Calculated properties

formula; space group; case; theory; remark; result; observed
zinc-blende indium phosphide; -; Ta at the In position, q = +2; HSE06 hybrid DFT; from a small supercell, whose images affect the defect strongly; on-site force constant of Ta (in any direction) 18.3 eV/Å²; -
interfacial N in the Ru(0001)/Ti(0001) coincidence cell; -; lowest-energy interstitial site, 1 solute atom per 1.01 nm², 16:13 surface-cell match, 13.9° rotation, Ti strains of 2.2% and 2.2%; r2SCAN meta-GGA; "not checked against measurements; an idealized interface, with no sites tried inside the Ti"; segregation energy from an interstitial site in bulk Ru (negative if bound) -3.92 eV; -
a 4-layer stack of BN in Ab Bc Ab Ba stacking; -; sites lettered from the bottom, anions in capitals; rev-vdW-DF2; not checked against measurements; "valence band maximum relative to the vacuum above -6.040 eV; conduction band minimum relative to the vacuum above -1.739 eV"; -
polar orthorhombic HfO₂ (space group 29) with cation-site Sm at 6.25% and compensating O vacancies on 1.56% of the O sublattice; -; cell and ions relaxed to zero stress, single Hf₃₀Sm₂O₆₃ SQS cell, single-domain state, 1 along the long axis, 3 along P measured from the fluorite phase; r2SCAN+rVV10; not checked against measurements; "elastic constant C44 92 GPa; elastic constant C55 86 GPa; elastic constant C66 123 GPa"; -
non-crystalline Ga-Zn oxide of metal composition Ga:Zn = 5:1; -; O atom (bonded to 4 Ga at 1.97 to 2.15 Å), pristine, quenched model 1; HSE06 on r2SCAN geometries; "such values missed their lab check; a learned potential made the glass"; quadrupole coupling C_Q of ¹⁷O -1.06 MHz; -
wurtzite-type AlN with yttrium substituted on 16.7% of the cation sites; -; (0001) thin film, -3% epitaxial strain, one Al₄₀Y₈N₄₈ SQS supercell, lowest unconstrained path found for ferroelectric switching of 48 f.u.; HSE06 on r2SCAN+rVV10 geometries; not checked against measurements; switching barrier 59.2 meV per formula unit; -
reaction Ru(O₂CH)₃(g) → Ru(O₂CH)₂(g) + O₂CH(g); -; -; PBE0-D3(BJ)//ωB97X-D3(BJ); not checked against measurements; bond dissociation energy at 0 K 3.14 eV; -
α-cristobalite SiO₂(101) slab terminated by 2.4 Me3SiO and 2.4 OH groups per nm² of surface; -; reacted benzaldehyde (turned into C8H9O (with CH3 from the slab, on Si)), θ = 0.61 nm⁻²; r2SCAN on r2SCAN+rVV10 geometries; "one of several forms of this termination; other products may be lower"; shift of the vacuum level by the adsorbate (relative to the adsorbate-free surface) -0.06 eV; -
amorphous Si3N4 with 4.3 NH2 and 4.3 NH per nm²; -; "etch step (*N)SiF3 + H2O(g) → *NH + SiF3(OH)(g) (H2O breaking the last Si-N back bond; once the site has reacted with 2 HF; the site also has a dative bond to *NH2), at the Si that starts bonded to F at 1.61, F at 1.61, F at 1.63, N at 1.73 and N at 2.15 Å, whose 1.73 Å bond breaks, 1.16 nm² cell"; HSE06-D3(BJ)//r2SCAN+rVV10 with a ωB97M-V cluster correction; "r2SCAN+rVV10 missed its lab check on barriers; its edge-sharing tetrahedra may be unusually reactive; one patch of a glass that a learned potential made; one site of one small amorphous model; the surface is metastable, as it has a lower form"; "activation barrier (from the adsorbed state) 1.29 eV; transition-state energy (relative to the separated reactants) 0.89 eV; reverse barrier (from the adsorbed products) 1.66 eV"; -
3C-silicon carbide; -; Ta at the Si position, q = +1; DFT (PBEsol); from a small supercell, whose images affect the defect strongly; on-site force constant of Ta (in any direction) 33.0 eV/Å²; -
interstitial H₂ molecule in InGaZnO₄ (amorphous, low density, 5.24 g/cm³); -; averaged over sites neighbouring voids; HISS; "a learned potential made the glass; not checked against measurements"; "lowest single-hop barrier (charge 0, from H2 to one H on metal and a hydroxyl) 0.60 eV; lowest single-hop barrier (charge 0, H2 moves to another place) 0.90 eV"; -
Hf(NH₂)I₂* dissociation into HfI₂* and NH₂* on the Hf/N-terminated HfN(100) surface; -; -; harmonic transition-state theory on r2SCAN+rVV10//rev-vdW-DF2; "the same calculation in rev-vdW-DF2 missed its lab check on barriers; the program warned about an electronic state"; log10 of the backward rate constant in s⁻¹ (300 °C, per site at unit coverages) 8.6; -
fluorine-modified In₂O₃(111) (bixbyite, bare starting surface, 5.1 substitutions/nm², each replacing one O with 2 F); -; reaction O(surface) + F2(g) → 2 F(surface) + 1/2 O2(g), simulation cell with a 1.78 nm² cross-section parallel to the surface; r2SCAN+rVV10; "not checked against measurements; a rebuilt layer, which a real surface needn't reach"; mean reaction energy (from zero up to this coverage) -4.89 eV; -
gas-phase reaction Sc(N(CH3)2)3 → Sc(N(CH3)2)2 + N(CH3)2; -; -; a collision-limit estimate on ωB97M-V//PBE0-D3(BJ) with Lindemann falloff; not checked against measurements; log10 of an upper bound on the rate constant in s⁻¹ (300 °C, in 100 Pa of N2) -13.4; -
a-InGaZnO (In:Ga:Zn = 2:1:2); -; "Zn atom (bonded to 4 O; to 5 O without the defect; 2.94 Å from the defect) at interstitial H (charge -1; as H on metal; nearest metals Ga at 1.6 Å, Ga at 2.1 Å, Zn at 2.9 Å, Ga at 3.2 Å and Ga at 3.2 Å)"; LAK on r2SCAN geometries; "such values missed their lab check; a learned potential made the glass; usually not the lowest form at this charge"; quadrupole coupling C_Q of ⁶⁷Zn 14.5 MHz; -
reaction W(CH3C(CH2)(CH3)N)((CH3)3CN)(N(CH3)2)2* → W((CH3)3CN)(N(CH3)2)2* + CH3C(CH2)(CH3)N* on Si-terminated tetragonal WSi2(112); -; -; harmonic transition-state theory on r2SCAN+rVV10//rev-vdW-DF2; the same calculation in rev-vdW-DF2 missed its lab check on barriers; "log10 of the forward rate constant in s⁻¹ (200 °C) -5.0; log10 of the forward rate constant in s⁻¹ (300 °C) -2.0; log10 of the forward rate constant in s⁻¹ (400 °C) 0.1; log10 of the backward rate constant in s⁻¹ (300 °C, per site at unit coverages) -13.3"; -
Bi substituting for In in free-standing monolayer InSe; -; -; dielectric-dependent range-separated hybrid r2SCAN; such values missed their lab check; "transition level above valence band (0/-1) 2.91 eV; transition level below conduction band (0/-1) 0.27 eV; transition level relative to the vacuum level (0/-1) -4.04 eV"; -
gas-phase dissociation ZrCl3(OiPr) → ZrCl3 + OiPr; -; -; r2SCAN-D4//ωB97X-D3(BJ); not checked against measurements; bond dissociation energy at 0 K 4.95 eV; -
GaN; P63mc; wurtzite structure, in tension along [10-11], other stresses relaxed; RPBE; the same calculation in r2SCAN missed its lab check; ideal tensile strength (first peak of the true stress) 29.2 GPa; -
Si(111) surface with each topmost Si atom bonded to one H atom; -; etch step (*Si)3Si• + HBr(g) → (*Si)3SiBr + H(g) (the dangling bond taking Br from HBr), computational cell spanning 1.15 nm² in the surface plane; HSE06-D3(BJ)//r2SCAN+rVV10 with a ωB97M-V cluster correction; not checked against measurements; "adsorption energy before reaction (negative if bound) -0.14 eV; reaction energy (from the separated reactants to the separated products) 0.10 eV; reaction energy (from the separated reactants to the adsorbed products, before desorption) 0.16 eV; desorption energy of the gaseous product -0.05 eV"; -
rutile-type TiO₂ with 2 substitutional Al on the Ti sublattice and 1 vacancy on the O sublattice per 8-formula-unit cell; -; most stable of the arrangements considered, (110) epilayer, 50% of the pseudomorphic strain on SnO₂, symmetry Cm, ideal rutile lattice directions, a no longer than b; DFT-LDA; not checked against measurements; "lattice constant a 4.505 Å; lattice constant b 4.505 Å; lattice constant c 3.060 Å; volume per formula unit 31.05 Å³; largest deviation of a cell angle from 90° 1.0 degrees"; -
Mn5Si3-type Y₅Si₃; -; -; r2SCAN meta-GGA; -; "lattice constant a 8.455 Å; lattice constant c 6.400 Å"; a = 8.4, c = 6.3 Å (D8_8)
Cl segregant at the N-terminated Cu(111)/TiN(111) coincidence interface; -; 1 solute per 0.66 nm², 4:3 surface unit cell match, twist angle 30°, TiN strain -2.4% and -2.4%; DFT (PBEsol); "the same calculation in r2SCAN missed its lab check; an idealized interface, with no sites tried inside the TiN"; Rice-Wang change in the work of separation per solute atom (negative if embrittling) (solute on the TiN fracture surface) -2.83 eV; -
Ir(111), with a quarter layer of O in fcc hollows (2×2); -; "C atom (in C5H4N; bonded to N and C, and to O of the surface) of reacted pyridine (split into C5H4N (on Ir and O) and H (on Ir)), coverage 0.98 per nm²"; RPBE ΔSCF on r2SCAN+rVV10 geometries; "not checked against measurements; other products may be lower"; core-level C 1s binding-energy shift (relative to C bonded to H, N and C in gaseous pyridine, after adding the adsorbate-free surface's work function) 0.51 eV; -